r2SCAN gives a Ga atom (bonded to 4 O; 3.37 Å from the defect) at interstitial H (charge +1; as a hydroxyl; nearest metals Ga at 2.4 Å, Ga at 2.5 Å, Ga at 2.6 Å, Ga at 3.0 Å and Ga at 3.4 Å) in amorphous oxide of In and Ga in the atomic ratio 1:5 (remark: not checked against measurements; a learned potential made the glass; without the cell's charged background, about 0.2 eV higher per unit of positive charge; with the core hole its sign may differ) an initial-state Ga 1s binding-energy shift (relative to its element's mean in the defect-free film) of -0.01 eV and an initial-state Ga 1s binding-energy shift (relative to the same atom without the defect) of -0.01 eV.
PBEsol (partly with r2SCAN force constants) + T-matrix and Boltzmann transport predicts that Cr replacing Ga (Cr_Ga) in zinc-blende AsGa (F-43m) (neutral, 3 unpaired electrons, 1e20 defects/cm³) (remark: the same calculation in r2SCAN missed its lab check; leaves out scattering by the defect's spin or reorientation; rough, as its electronic state depends on the k-points) has a mean phonon-defect scattering rate (0.5 THz) of 3.0 ns⁻¹, a mean phonon-defect scattering rate (1 THz) of 420 ns⁻¹, a mean phonon-defect scattering rate (1.5 THz) of 58 ns⁻¹, a mean phonon-defect scattering rate (2 THz) of 45 ns⁻¹, a mean phonon-defect scattering rate (3 THz) of 42 ns⁻¹ and a mean phonon-defect scattering rate (4 THz) of 8.1 ns⁻¹.
rev-vdW-DF2 gives the band of the Al-O stretch of O bonded to two Al and C (mixed with the rock of CH3 bonded to C; skeletal bend at Al bonded to C and three O; one mode per cell) at the reacting site after the step O-SiMe3* + [AlMe2(OiPr)]2 → O-Al2Me3(OiPr)2* + SiMe4 (earlier: SiMe3(NMe2) binds at O-H and loses NMe2 as HNMe2) on SiO₂(101) (α-cristobalite, 4.9 single silanols/nm²) (1.6 nm² cell) (remark: not checked against measurements; the product may have lower forms) an infrared intensity (per cell, field normal to the surface) of 0.2 km/mol.
LAK on r2SCAN geometries predicts that a Zn atom (bonded to 4 O; 3.88 Å from the defect) at an O vacancy holding two H (charge 0; as two H on metals; the missing O was bonded to 1 Ga and 3 Zn; nearest metals Ga at 1.7 Å, Zn at 2.2 Å, Zn at 2.4 Å, Zn at 2.5 Å and Zn at 3.3 Å) in amorphous Ga-Zn oxide (Ga:Zn = 1:2) (remark: such values missed their lab check; a learned potential made the glass; includes a lasting rearrangement of the glass; the sign means little, as η is near 1) has a quadrupole coupling C_Q of ⁶⁷Zn of -17.3 MHz.
r2SCAN predicts that an O atom (bonded to 3 In and 1 Ga; 2.81 Å from the defect) at an O vacancy holding one H (charge -1; as H on metal; the missing O was bonded to 2 In and 1 Ga; nearest metals Ga at 1.6 Å, In at 1.6 Å, In at 2.8 Å, Ga at 3.2 Å and Zn at 3.5 Å) in amorphous indium gallium zinc oxide with an atomic ratio of In:Ga:Zn = 2:1:2 (remark: such values missed their lab check; a learned potential made the glass; it may ionize in a larger cell; metals trap two of the electrons, and in HSE06 such forms are almost never as stable as charge +1) has a quadrupole coupling C_Q of ¹⁷O of 1.75 MHz and a field-gradient asymmetry η of 0.13.
r2SCAN predicts that P diffusing interstitially in AlOs (Pm-3m) (remark: not checked against measurements) has a migration barrier for diffusion in three dimensions (without zero-point energy) of 0.55 eV and a migration barrier for diffusion in three dimensions (with zero-point energy) of 0.52 eV.
r2SCAN predicts that Au segregated at the Σ3 (112)[1-10] symmetric tilt grain boundary in fcc Cu (one solute atom per 0.63 nm²) (remark: not checked against measurements) has a free-surface segregation energy from a substitutional site in bulk Cu (negative if bound) (solute left where the cleavage finds it) of -0.54 eV.
r2SCAN on HSE06 geometries predicts that Au replacing Hf (Au_Hf) in ordered Hf₀.₅Zr₀.₅O₂ (Pc) (polar orthorhombic phase, Hf and Zr in alternate (001) planes, charge -2, spin 1/2, about C1 symmetry, nucleus: O with 1 Zr at 2.07 Å, 1 Hf at 2.08 Å and 1 Au at 2.09 Å, 2.09 Å from the atom with the most spin) has a quadrupole coupling eQVzz/h of ¹⁷O of -4.46 MHz and a net spin on the atom (in its Voronoi cell) of 0.107 electrons.